We ran r²SCAN (VASP, relaxed) on the aluminum dopant occupying germanium site 4 in atomic plane 1, surrounded by 3 Ti, 2 Ge and 1 Si atoms, in sample 9 of the interface between Si0.5Ge0.5 and amorphous Ti0.50(Si,Ge)0.50 and found that its E_seg (bulk → site) is -0.451 eV, its change in electron barrier height (ΔΦB,n) is 0.171 eV and its volume change on adding the dopant is -1.19 Å^3.

When Ga for Si in plane 4 (site 1, with 1 Ge and 3 Si as neighbours) at a contact of amorphous Ti0.33(Si,Ge)0.67 on Si0.5Ge0.5, sample 2 is calculated with r²SCAN (VASP, unrelaxed, k points: 4), the E_seg (bulk → site) is 0.164 eV and the change in electron barrier height (ΔΦB,n) is 0.436 eV.

We ran HSE06 with spin–orbit coupling on S for Si in plane 1 (site 1, with 2 Ti and 5 Si as neighbours) at a contact of amorphous Ti0.62Si0.38 on Si, sample 2 and found that its E_seg (bulk → site) is -1.59 eV and its change in electron barrier height (ΔΦB,n) is 0.0164 eV.

When sample 15 of Si0.5Ge0.5 contacted by amorphous Ti0.50(Si,Ge)0.50 with the Si atom at site 1 of plane 2 (adjacent to 2 Ge and 2 Si) replaced by P is calculated with PET-MAD (a learned potential, unrelaxed), the E_seg (bulk → site) is -0.425 eV.

We ran r²SCAN (VASP, relaxed) on substitutional S on Ge site 1 of plane 2, with 4 Ge nearest neighbors, in sample 1 of an amorphous Ti0.50Ge0.50 contact to Ge and found that its E_seg (bulk → site) is -0.907 eV, its change in electron barrier height (ΔΦB,n) is -0.323 eV and its volume change on adding the dopant is -0.108 Å^3.

We ran HSE06 with spin–orbit coupling (our DFT code) on P for Si in plane 5 (site 8, with 4 Si as neighbours) at a contact of amorphous Ti0.50Si0.50 on Si, wide sample 1 and found that its E_seg (bulk → site) is -0.304 eV and its change in electron barrier height (ΔΦB,n) is -0.440 eV.

We ran HSE06 with spin–orbit coupling on selenium incorporated in the film on the Si site surrounded by 4 Ti and 3 Si atoms (site 1) in wide sample 1 of silicon contacted with amorphous Ti0.50Si0.50 and found that its E_seg (bulk → site) is -1.67 eV and its change in electron barrier height (ΔΦB,n) is -0.0443 eV.

When sample 2 of Si0.5Ge0.5 contacted by amorphous Ti0.50(Si,Ge)0.50 with the Si atom at site 2 of plane 4 (adjacent to 3 Ge and 1 Si) replaced by As is calculated with r²SCAN (VASP, relaxed), the E_seg (bulk → site) is -0.337 eV, the change in electron barrier height (ΔΦB,n) is -0.504 eV and the volume change on adding the dopant is 5.73 Å^3.

When B substituting for Si on the film side of the interface between Si and amorphous Ti0.50Si0.50 (sample 14, site 2, coordinated by 4 Ti and 2 Si) is calculated with HSE06 with spin–orbit coupling, the E_seg (bulk → site) is -1.27 eV and the change in electron barrier height (ΔΦB,n) is 0.000182 eV.

We ran PET-MAD (a learned potential, unrelaxed) on the Sn dopant occupying Si site 2 in plane 2 of an amorphous Zr0.50Si0.50 contact to Si (1 Zr and 4 Si nearest neighbors, sample 2) and found that its E_seg (bulk → site) is -0.415 eV.

When In for Si in plane 2 (site 4, with 2 Hf and 4 Si as neighbours) at a contact of amorphous Hf0.50Si0.50 on Si, sample 3 is calculated with r²SCAN (VASP, relaxed, force limit: 0.01, spin orbit: False), the E_seg (bulk → site) is -1.65 eV, the change in electron barrier height (ΔΦB,n) is 0.0896 eV and the volume change on adding the dopant is 4.60 Å^3.

When Si0.5Ge0.5 contacted by amorphous Ti0.50(Si,Ge)0.50 (wide sample 10) with the Si atom at site 1 of plane 3 (first neighbours: 1 Ge, 3 Si) replaced by Sn is calculated with r²SCAN (VASP, relaxed), the E_seg (bulk → site) is 0.0292 eV, the change in electron barrier height (ΔΦB,n) is -0.00459 eV and the volume change on adding the dopant is 7.55 Å^3.

When the Ga dopant occupying Si site 4 in plane 2 of an amorphous Ti0.50Si0.50 contact to Si (2 Ti and 4 Si nearest neighbors, sample 1) is calculated with r²SCAN (VASP, relaxed), the E_seg (bulk → site) is -1.33 eV, the change in electron barrier height (ΔΦB,n) is 0.0477 eV and the volume change on adding the dopant is 0.111 Å^3.

When S for Ge in plane 3 (site 6, with 1 Ge and 3 Si as neighbours) at a contact of amorphous Ti0.50(Si,Ge)0.50 on Si0.5Ge0.5, wide sample 1 is calculated with PET-MAD (a learned potential, unrelaxed), the E_seg (bulk → site) is -0.584 eV.

We ran r²SCAN (VASP, relaxed) on the amorphous Ti0.50(Si,Ge)0.50 contact to Si0.5Ge0.5 with Ge replaced by Se at film site 1 (neighbouring atoms 3 Ti, 1 Ge and 3 Si, sample 21) and found that its E_seg (bulk → site) is -2.16 eV, its change in electron barrier height (ΔΦB,n) is 0.0873 eV and its volume change on adding the dopant is 8.57 Å^3.

When the C dopant occupying Si site 3 in plane 2 of an amorphous Ti0.62Si0.38 contact to Si (1 Ti and 4 Si nearest neighbors, sample 1) is calculated with r²SCAN (VASP, relaxed), the E_seg (bulk → site) is 0.329 eV, the change in electron barrier height (ΔΦB,n) is 0.119 eV and the volume change on adding the dopant is -12.0 Å^3.

When the B-for-Ge substitution at plane 3, site 3 (3 Ge + 1 Si coordination) in a-Ti0.50(Si,Ge)0.50-on-Si0.5Ge0.5 contact sample 13 is calculated with HSE06 with spin–orbit coupling, the E_seg (bulk → site) is -0.152 eV and the change in electron barrier height (ΔΦB,n) is 0.377 eV.

We ran r²SCAN (VASP, relaxed) on the Sb dopant occupying Si site 3 in plane 1 of an amorphous Co0.50Si0.50 contact to Si (3 Co and 2 Si nearest neighbors, sample 4) and found that its E_seg (bulk → site) is -0.561 eV, its change in electron barrier height (ΔΦB,n) is -0.177 eV and its volume change on adding the dopant is 6.06 Å^3.

When Se for Ge in plane 2 (site 2, with 4 Ge as neighbours) at a contact of amorphous Ti0.50Ge0.50 on Ge, sample 1 is calculated with PET-MAD (a learned potential, unrelaxed), the E_seg (bulk → site) is -0.636 eV.

When substitutional In on Si site 1 of plane 4, with 4 Si nearest neighbors, in sample 3 of an amorphous Ni0.50Si0.50 contact to Si is calculated with r²SCAN (VASP, relaxed, spin orbit: False), the E_seg (bulk → site) is 0.0436 eV, the change in electron barrier height (ΔΦB,n) is 0.259 eV and the volume change on adding the dopant is 5.23 Å^3.

When the Sn dopant occupying Si site 4 in plane 2 of an amorphous Ti0.50Si0.50 contact to Si (3 Ti and 3 Si nearest neighbors, sample 16) is calculated with HSE06 with spin–orbit coupling, the E_seg (bulk → site) is -0.702 eV and the change in electron barrier height (ΔΦB,n) is -0.0313 eV.

We ran r²SCAN (VASP, relaxed, spin orbit: False) on sample 3 of Si0.5Ge0.5 contacted by amorphous Ni0.50(Si,Ge)0.50 with the Si atom at site 1 of plane 5 (adjacent to 2 Ge and 2 Si) replaced by In and found that its E_seg (bulk → site) is -0.0881 eV, its change in electron barrier height (ΔΦB,n) is 0.478 eV and its volume change on adding the dopant is 7.06 Å^3.

We ran PET-MAD (a learned potential, unrelaxed) on the As-for-Si substitution in layer 1 of wide a-Ti0.50Si0.50/Si interface sample 1 (site 7, NN: 4 Ti + 3 Si) and found that its E_seg (bulk → site) is 0.0462 eV.

When substitutional Sb on Si site 2 (2 Ti, 2 Ge and 2 Si neighbors) in plane 1 of the amorphous Ti0.33(Si,Ge)0.67/Si0.5Ge0.5 interface (sample 4) is calculated with HSE06 with spin–orbit coupling, the E_seg (bulk → site) is -0.685 eV and the change in electron barrier height (ΔΦB,n) is -0.131 eV.

We ran HSE06 with spin–orbit coupling on Sb in a void of the film (site 1, with 3 Ti and 5 Ge as neighbours) at a contact of amorphous Ti0.50Ge0.50 on Ge, sample 1 and found that its E_seg (bulk → site) is -1.06 eV and its change in electron barrier height (ΔΦB,n) is -0.0321 eV.

When substitutional Sb on Si site 1 of plane 2, with 4 Si nearest neighbors, in sample 4 of an amorphous Mo0.33Si0.67 contact to Si is calculated with HSE06 with spin–orbit coupling, the E_seg (bulk → site) is -0.827 eV and the change in electron barrier height (ΔΦB,n) is -0.381 eV.

We ran PET-MAD (a learned potential, unrelaxed) on the Sb dopant occupying Si site 2 in plane 1 of an amorphous Ti0.33Si0.67 contact to Si (2 Ti and 4 Si nearest neighbors, sample 1) and found that its E_seg (bulk → site) is -0.237 eV.

When Al for Si in plane 1 (site 2, with 3 Ti and 4 Si as neighbours) at a contact of amorphous Ti0.62Si0.38 on Si, sample 2 is calculated with HSE06 with spin–orbit coupling, the E_seg (bulk → site) is -1.94 eV and the change in electron barrier height (ΔΦB,n) is 0.163 eV.

We ran r²SCAN (VASP, relaxed, force limit: 0.01) on substitutional Ga on Si site 1 of plane 3, with 4 Si nearest neighbors, in sample 3 of an amorphous Zr0.50Si0.50 contact to Si and found that its E_seg (bulk → site) is -0.545 eV, its change in electron barrier height (ΔΦB,n) is 0.498 eV and its volume change on adding the dopant is -0.414 Å^3.

We ran PET-MAD (a learned potential, unrelaxed) on In_Ge in the film at the a-Ti0.50(Si,Ge)0.50/Si0.5Ge0.5 interface (sample 17, site 1, neighbors: 3 Ge, 1 Si) and found that its E_seg (bulk → site) is -0.57 eV.

When the As dopant occupying Ge site 3 in plane 1 of an amorphous Ti0.50Ge0.50 contact to Ge (2 Ti and 3 Ge nearest neighbors, sample 1) is calculated with r²SCAN (VASP, unrelaxed), the E_seg (bulk → site) is -0.822 eV and the change in electron barrier height (ΔΦB,n) is -0.208 eV.

We ran HSE06 (VASP, unrelaxed) on substitutional As on Si site 3 of plane 3, with 4 Si nearest neighbors, in sample 4 of an amorphous Y0.33Si0.67 contact to Si and found that its E_seg (bulk → site) is -0.329 eV and its change in electron barrier height (ΔΦB,n) is -1.10 eV.